OsYNaH6 (F-43m); r2SCAN; formation energy -0.59 eV per atom
rhombohedral perovskite AlBiO3; HSE06; calculated least direct gap 4.22 eV; calculated band gap with spin-orbit coupling 3.82 eV; density 8.49 g/cm³; energy above competing phases 70 meV/atom; vs lab value: density 8.201 g/cm³ (perovskite, from unit-cell volume)
ZnNi2Sr (Pmma); r2SCAN; bulk modulus 56 GPa
Ta3ZrC4 (I4/mmm), dilute-limit Si incorporation; r2SCAN; heat of solution of Si on C's site 3.22 eV; heat of solution of Si on C's site at saturation 3.48 eV; change of volume by one atom of Si on C's site 11.3 Å³
GaTi2Ge3 (Amm2); r2SCAN; calculated band gap 0.00 eV
KZn2(BO3)Cl2 (R32); HSE06; formation energy -1.97 eV per atom
AcH2I (P-3m1), point defect O_{H}; the study of a defect (r2SCAN+rVV10, against HSE06's band edges); defect's formation energy in mid-gap, under the growth that favours it 1.52 eV
Cu3Pt2Sm (P6/mmm), (0001)-oriented surface; r2SCAN; surface energy 1.66 J/m²